Calculated properties

Compound	Space group	System	Method	Remark	Result
tetragonal ordered Hf0.5Ti0.5S2	P-4m2, tetragonal	pressure: 4 GPa	PBE	-	computed smallest direct gap 0.367 eV
tetragonal Sr2NbSnO6	P4/m, tetragonal	-	PBE	-	volumetric mass density 5.590 g cm⁻³; average nearest-neighbor distance 2.142 angstrom; lattice parameter a 5.858 angstrom; cell length c 4.180 angstrom; mean Nb-site bond distance (CN = 6) 2.020 angstrom
Sm3InN	Pm-3m	+0.75% uniaxial strain along [001]	PBE	-	average DOS within approximately ±0.2 eV of the Fermi level 3.972 states/eV per atom; spin polarisation in the vicinity of the Fermi level 75.29 %; maximum spin magnetic moment on a single atom 5.415 μ_B; energy relative to the unstrained structure 0.296 meV per atom; uniaxial stress (tension positive) 0.552 GPa
infinite-layer SrCuO2	-	-	LDA	-	volume per atom 12.5 Å3/atom
trigonal Sn2C3Si3	P3m1, trigonal	-	PBE	-	computed band gap 0.00 eV
monoclinic ordered Mg0.125Zn0.875S	Pm, monoclinic	-	SevenNet-l3i5 (machine-learned potential)	-	formation energy from the elements -0.88 eV atom⁻¹
tetragonal AlBN2	P-4m2, tetragonal	biaxially strained by -3.6% in the (001) plane, cell otherwise fixed	HSE06@PBE	-	computed smallest direct gap 4.685 eV
orthorhombic LiC	Immm, orthorhombic	biaxially strained by +2% in the (001) plane	PBE	-	computed band gap 3.47 eV
tetragonal Li2CoSe2	P-4m2, tetragonal	-	HSEsol	not the ground state	net magnetization 0.60 Bohr magnetons per atom
rhombohedral AgCrSSe	R3m, rhombohedral	-	PBE	-	volume per atom 18.8 Å3/atom
Cd2Zn2S3Se	P3m1	-	revPBE	-	harmonic average of the effective mass of holes over crystal directions 0.345 m_0
Li2TaNbO6	Pmm2	-	PBEsol	-	Debye characteristic temperature from elastic data 530.3 K
rhombohedral ordered Ti0.5Zr0.5S2	R-3m, rhombohedral	pressure: 10 GPa	PBEsol	-	average DOS within approximately ±0.4 eV of the Fermi level 0.394 states/eV per atom
monoclinic magnesium metagermanate	C2/m, monoclinic	-	PBE	-	shortest Ge–neighbor distance in the first coordination shell 1.732 angstrom; distance from germanium to the furthest atom in its first coordination sphere 1.841 angstrom
BiSbGa2Te6	-	freestanding sheet, strained +3% along both in-plane axes	PBE	doubtful	ionization potential 5.11 eV
monoclinic PtPdMn2	C2/m, monoclinic	-	PBEsol	not the ground state; doubtful	average DOS within approximately ±0.2 eV of the Fermi level 0.885 states/eV per atom; spin polarisation in the vicinity of the Fermi level -15.76 %